First-principles data

grain-boundary diffusion of C along the Σ11 (332)[1-10] symmetric tilt boundary of fcc Cu
functional: DFT (PBEsol)
remark: the same calculation in r2SCAN missed its lab check
total activation energy for diffusion along [1-10]: 0.78 eV
total activation energy for diffusion along [11-3]: 1.80 eV
minimum activation energy over directions, referenced to bulk diffusion: -0.42 eV
difference between grain-boundary and bulk activation energies plus segregation energy (lowest-barrier direction): -1.38 eV